{"compound": "zinc oxide", "space_group": "P6₃mc", "system": "Ga_Zn at the (0001) I1 stacking fault, charge state +1", "method": "r²SCAN", "Bader charge on Ga at the site closest to the fault plane [e]": 1.90, "d_NN(Ga), site closest to fault plane [angstrom]": 1.867, "Bader charge on Ga in the bulk-like region far from the fault [e]": 1.91, "shortest interatomic distance to Ga at a site far from the fault [angstrom]": 1.868}
{"compound": "S in place of one Si atom 1.5 Å below the Si-terminated CoSi2(111) surface", "method": "RPBE on rescaled rev-vdW-DF2 geometries", "remark": "the same calculation in rev-vdW-DF2 missed its lab check on pure metals; the thin clean slab is slightly more stable with its upper planes slid", "substitution energy of S for Si (S referenced to gas-phase H₂S minus H₂, Si to solid Si) [eV]": 1.34, "segregation energy relative to the equivalent site 6.1 Å below the surface (negative if this site is favored) [eV]": -0.07}
{"compound": "clean (0001) facet of Ru", "system": "reaction C2H5S* → C2H4 + SH* at a full inhibitor layer of ethanethiol (bound by EtSH → C2H5S* + ½ H2; 6.3 per nm²), 1.57 nm² surface unit cell", "method": "rev-vdW-DF2//r²SCAN+rVV10", "remark": "r2SCAN+rVV10 missed its lab check on layers' densities and losses; a higher saddle may lie on the way; the path was followed in a higher electronic state; the saddle covers only part of the step", "energy barrier [eV]": 1.58}
{"compound": "2×2-reconstructed AlN(0001) with N adatoms and H termination outside the reaction site", "system": "reaction C2H5* → C2H5(g) (desorption of a radical) at a surface N adatom, next to an H-covered Al atom, in-plane cell area 1.00 nm²", "method": "r²SCAN+rVV10", "length of the N-C bond before it breaks [Å]": 1.48}
{"compound": "trigonal lithium niobate", "system": "boron-for-lithium substitution (BLi)", "method": "HSE", "zero-phonon line (ZPL) for hole capture at q = +1 [eV]": 4.29, "reorganisation energy λ for hole capture by a centre of charge +1 [eV]": 0.88, "average phonon energy ⟨ħω⟩ for hole trapping at a defect of charge +1 [meV]": 91, "lower bound on the Huang–Rhys factor S for hole capture in charge state +1": 9.7, "classical activation energy for non-radiative capture of a hole by the defect with charge +1 [eV]": 3.28, "emission peak energy for radiative hole capture in charge state +1 [eV]": 3.40}
{"compound": "O-site N in amorphous Ga-Zn mixed oxide ([Ga]:[Zn] = 5:1)", "system": "at the oxygen site bound to gallium at 1.80 and 1.83 Å and to zinc at 2.03 Å before defect formation", "method": "HSE", "remark": "a learned potential made the glass; not checked against measurements, and a related check on crystals missed; a single hole may be bound too weakly; one site in one model", "U_eff [eV]": -0.12}
{"compound": "Si₀.₅Ge₀.₅(100)-(2×1) with the dangling bond of every dimer atom saturated by one H", "system": "C atom (in C2H6Ga; bonded to 3 H and Ga; one of 2 alike) of reacted GaMe3 (split into C2H6Ga (on Ge) and CH3 (on Si)), 0.82 nm⁻² coverage", "method": "r²SCAN+rVV10", "remark": "one random arrangement of the alloy; other products may be lower", "d_C-H [angstrom]": 1.09, "d_C-Ga [angstrom]": 1.96, "height along the surface normal, measured from the adsorbate-free slab's topmost heavy atom [angstrom]": 3.5}
{"compound": "zinc-blende CdS", "space_group": "F-43m", "system": "C on Cd's site, with the pure elements as reservoirs", "method": "r²SCAN with HSE06 band edges", "remark": "not checked against measurements", "defect formation energy at mid-gap [eV]": 5.72, "most stable charge state with the Fermi level at midgap [e]": 1}